Simulation summary

1. HfN/AlN (6 ML)/GaN at +0% strain with In in channel plane 4: PBE (remark: planes in order from the GaN) sheet density 33.5 10¹²/cm², φb,mean 1.20 eV, minimum rumpling of a nitride plane 0.57 Å, 2D electron gas depth 7.76 Å, subband energy separation 0.999 eV
2. orthorhombic ZrTiSi₃Sb (Cmcm, No. 63): r2SCAN meta-GGA E_f -0.57 eV/atom
3. rhombohedral lead metastannate (R3̄, No. 148): r²SCAN+rVV10 electron density-of-states effective mass 3.44 m_e, lightest principal electron mass 0.62 m_e, m*e along the heaviest axis 2.20 m_e, splitting between the lowest and next conduction bands at the conduction band minimum 1.83 eV, hole DOS mass 5.65 m_e, mh* along the lightest direction 1.19 m_e
4. monoclinic Pt₂O₃F₂ (C2/c, No. 15): r2SCAN meta-GGA total magnetic moment per atom 0.00 μB/atom
5. rhombohedral Hf₂CS₂ (R3m, No. 160), NM calculation: r²SCAN+rVV10 mean atomic volume 18.2 Å³ per atom
6. tetragonal CaMgF₄ (I4₁/a, No. 88): r2SCAN meta-GGA mean atomic volume 12.4 Å³ per atom
7. hexagonal Pd₆Ge₂P (P6̄2m, No. 189): BEEF-vdW E_f -0.48 eV/atom
8. tetragonal BaLa₂Cu₂O₆ (I4/mmm, No. 139): r2SCAN meta-GGA calculated direct band gap 0.92 eV